Simulation summary

In2Ga5P6As (P1), Pb atom occupying an In lattice site (Pb_In) (next to 2 As and 2 P), 1-in-4 replacement by LDA (remark: doubtful: it includes the strain energy of another functional's geometry) → substitution energy 1.5 eV
gallium aluminum telluride (GaAl2Te3) (C2/m) by MACE-MPA-0+D3(BJ) (machine-learned potential) → bulk modulus 22 GPa